compound  symmetry  case  measured  theory  remark  me* [mₑ]
Sr3Ca3HfO8  C2/m  +2% uniaxial strain along [001], other dimensions held  -  GGA-PBEsol  -  0.67
K4ThSe4  C2/m  -  -  mBEEF  -  0.69
SrVF6  R-3m  -  -  r²SCAN  doubtful  7.82
Na3AsS4  I-42m  -  -  TASK  doubtful  2.37
PAt3  R-3  +0.75% biaxial strain in the (0001) plane  -  TASK  -  0.37
BeHg3S4  P-43m  -1.2% biaxial strain in the (001) plane  -  HSE  -  0.14
In2CS  P-4m2  -  -  AM05  doubtful  0.06
wurtzite CdS  -  -  electron mass 0.2 m_e (300 K)  HSE  -  0.17
RbKNaAs  P63mc  -  -  GGA-PBEsol  doubtful: the gap is so narrow that the bands may be inverted  0.09
LuLiSSe  C2/m  -  -  r²SCAN  -  0.63
C9H10N2  P21  -  -  rVV10  -  1.30
Ga4TaNb3O16  C2  -1.2% uniaxial strain along [001]  -  r²SCAN  doubtful  1.10
Rb2CsNbO4  I-42m  +1.5% shear strain between [001] and [100]  -  GGA-PBEsol  -  0.52
CsMg3CdAs3  Pmm2  -  -  r²SCAN  -  0.36
C2H6Hg2O6Te2  C2/c  at 6 GPa  -  r²SCAN+D4  -  0.66
C4H8N3O4As  P1  -  -  DFT-LDA  doubtful  5.27
C20H14N2  P-1  at 3 GPa  -  rVV10  -  2.33
Mg2HfGeO6  R3  +3.6% uniaxial strain along [0001]  -  SCAN  -  0.46
Pb2Mg2SSe3  P4mm  +1.5% biaxial strain in the (110) plane  -  GGA-PBEsol  doubtful  0.27
C12H14N2O2Se4  P21/c  -  -  r²SCAN+D3(BJ)  -  2.13
Si2H2Cl4  P21/c  +1% uniaxial strain along [001]  -  LAK  doubtful  1.84
C11H12FIN4O3  P1  at 2 GPa  -  optB86b-vdW  doubtful  1.69
hexagonal ZnTe  P63mc  -2.4% biaxial strain in the (10-10) plane  unstrained ZnTe (F-43m): electron mass 0.124 m_e  HSE  -  0.20
Mg7Se5Te2  R3m  -  -  GGA-PBEsol  -  0.18
ScSbSe3  P21/m  -  -  r²SCAN+D3(BJ)  -  0.70
MgCdZn2O4  R3m  -  -  r²SCAN  -  0.20
La2Pd2O7  Fd-3m  -  -  WC  -  1.05
C4H4O2  P21  at 0.5 GPa  -  DFT-LDA  -  1.82
Zr3S2Se4  P3m1  -  -  r²SCAN+D3(BJ)  -  0.56
Tl3NbO4  I-42m  -  -  r²SCAN  -  0.83
C34H44  P-1  at 3 GPa  -  vdW-DF2  -  2.43
CaInCl3  R3m  -  -  TASK  -  0.83